Simulation summary

crystal & symmetry & system & theory & computed band gap [eV] \\
\hline
Co1 Ir1 Ti6 & I4/mmm, tetragonal & [110], [001] shear strain component = +6.75% & DFT (PBEsol) & 0.00 \\
C$_{12}$H$_{14}$Cl$_{2}$N$_{2}$O$_{8}$ & P$\bar{1}$, triclinic & under 4.5 GPa pressure & evGW@r2SCAN & 6.81 \\
Ag3 La3 Sb4 & I$\bar{4}$3d, cubic & - & evGW@r2SCAN & 0.96 \\
Al1 K1 Se2 & I$\bar{4}$2d, tetragonal & under 2 GPa pressure & DFT (PBEsol) & 2.58 \\
Ba1 Ga1 Pd1 & P2$_{1}$/c, monoclinic & with the lattice vectors of CaPdGa & r2SCAN+SOC & 0.00 \\
ordered Ta$_{0.25}$Nb$_{0.75}$Au$_{2}$ & Immm, orthorhombic & - & HISS & 0.00 \\
Al4 Ge1 S10 Zr1 & Amm2, orthorhombic & biaxially strained by -1% in the (100) plane & MN12-SX & 1.22 \\
Au6 Co1 Li1 Mn1 & Cm, monoclinic & - & HSE06 hybrid DFT & 0.00 \\